## the reaction HCOOH* → HCO* + OH* on Mo(321) precovered with 1.2 C6H6 per nm², 1.67 nm² cell
r2SCAN+rVV10//rev-vdW-DF2 results
remark: the same calculation in rev-vdW-DF2 missed its lab check on clean surfaces' barriers; the clean surface's cell may differ in width
energy of the transition state less that on the clean surface, both relative to the gas: -0.02 eV

## hexagonal La2O3 in P-3m1, Ni on La's site, charge -1, spin 1, about C3v symmetry, nucleus: La with 7 O at 2.33 to 2.80 Å, 3.32 Å from the atom with the most spin, mean of 3 alike
DD-PBE0 on HSE06 geometries results
net spin on the atom (in its Voronoi cell): 0.000 electrons

## ordered Mg0.75Cd0.25Te in P-43m, bismuth incorporated on the cadmium sublattice (BiCd), alloy with ordered site occupancies
G0W0 from r2SCAN + r2SCAN+rVV10 relaxation energies results
remark: spin-orbit coupling matters here, and is left out; the host's gap may be too narrow; not converged with the cell's size; not checked against measurements
transition level above valence band (+1/0): 2.18 eV
transition level above valence band (0/-1): 2.58 eV

## CHCCCHO adsorbed on the Ir (100) facet
rev-vdW-DF2 results
shortest bond from adsorbate C to surface Ir: 2.03 Å
shortest bond from adsorbate O to surface Ir: 2.16 Å
longest C-H bond length within the adsorbate: 1.10 Å
longest C-C bond length within the adsorbate: 1.42 Å
C-O bond length within the adsorbate: 1.34 Å

## B on Si's site with added H near the interface of nitrided SiO2 on 4H-SiC(11-20), interface 1, depth 1.9 Å on the 4H-SiC side
r2SCAN results
remark: one site in one model; this method missed its lab check
N-H bond length (charge state 0): 1.024 Å
harmonic N-H stretch wavenumber (charge state 0): 3397 cm-1
anharmonic N-H stretch wavenumber (charge state 0): 3250 cm-1
harmonic N-D stretch wavenumber (charge state 0): 2482 cm-1
anharmonic N-D stretch wavenumber (charge state 0): 2403 cm-1

## HfO2 in Pca21, La on Hf's site next to interstitial H, in its lowest form at each charge
HSE06 results
remark: not checked against measurements
transition level above valence band (0/-2): 3.92 eV
pressure coefficient of the transition level's height above the valence band (0/-2): 4 meV/GPa
pressure coefficient of the transition level's depth below the conduction band (0/-2): 5 meV/GPa

## amorphous In-Ga-Zn-O (In:Ga:Zn = 5:1:6), O atom (bonded to 3 In and 1 Zn; 3.24 Å from the defect) at an O vacancy with one H 3.2 Å away (charge -1; as H on metal; the missing O was bonded to 1 In, 1 Ga and 1 Zn; the metals nearest to the vacant site are In at 1.7 Å, In at 2.0 Å, In at 2.3 Å, Zn at 2.3 Å and Zn at 3.7 Å)
r2SCAN results
remark: not checked against measurements; a learned potential made the glass; the structure isn't a minimum in HSE06; metals trap two of the electrons, and in HSE06 such forms are almost never as stable as charge +1; without the cell's charged background, about 0.2 eV higher per unit of positive charge; with the core hole its sign may differ
initial-state O 1s binding-energy shift (relative to its element's mean in the defect-free film): -0.21 eV
initial-state O 1s binding-energy shift (relative to the same atom without the defect): -0.09 eV

## 4-atom Zn cluster on clean Ge(100), p(2×2) asymmetric-dimer reconstruction, best structure from the search, no reaction with the substrate
PBEsol results
remark: the same calculation in r2SCAN+rVV10 missed its lab check; may include a change of the surface itself
binding energy per atom against isolated adatoms (positive if bound): 0.22 eV
energy to detach one atom as an isolated adatom: 0.12 eV
energy per atom relative to the bulk metal: 0.29 eV
binding energy per atom against free atoms (positive if bound): 1.30 eV
energy to split into adsorbed clusters of 2 and 2 atoms: 0.19 eV